With r²SCAN, we obtain for the tungsten chromium boride WCrB in Pnma a mean Bader charge (W) of 0.64 e, a mean Bader charge (Cr) of 0.56 e and a mean Bader charge (B) of -1.20 e.

With r2SCAN+U, we obtain for Ce2I3Cl3 in P-6 an effective density of valence states at 300 K of 4.2e+20 per cm³, a distance to the next valence band of its spin of 0.01 eV and a distance to the valence top of the other spin of 0.37 eV.

Calculations on Na2ZnGeSe4 in I-4 with r2SCAN+rVV10 yield a computed least direct gap of 2.15 eV.

Calculations on the strontium platinum zinc germanide SrPtZnGe2 in I-4m2 with r²SCAN yield a density of 8.31 g/cm³.

Calculations on the Sr-In-Ga compound Sr2InGa3 in Cm with r²SCAN yield a mean interband ε2 from 800 to 2500 nm of 27.

With r²SCAN, we obtain for the scandium rhodium iridium boride ScRhIr2B in P4/mmm a states at Fermi level with spin-orbit coupling of 0.52 per eV per atom and a cohesive energy with spin-orbit coupling of 6.38 eV/atom.

Calculations on BaV2TeO8 in P21/c with r²SCAN yield an electrons per atom (filled shells, Ba 5p) of 5.9, a band centre from the valence band top (filled shells, Ba 5p) of -10.80 eV, an electrons per atom (filled shells, V 3d) of 2.9, a band centre from the valence band top (filled shells, V 3d) of -3.45 eV, an electrons per atom (filled shells, Te 5s) of 1.4 and a band centre from the valence band top (filled shells, Te 5s) of -8.04 eV.

With r²SCAN, we obtain for the lanthanum palladium silver germanide La2Pd4AgGe3 in P-4m2 an electrons per atom (filled shells, La 5d) of 2.0, a band centre from the Fermi level (filled shells, La 5d) of -2.45 eV, an electrons per atom (filled shells, La 4f) of 0.2, a band centre from the Fermi level (filled shells, La 4f) of -1.95 eV, an electrons per atom (filled shells, Pd 4d) of 9.3 and a band centre from the Fermi level (filled shells, Pd 4d) of -3.40 eV.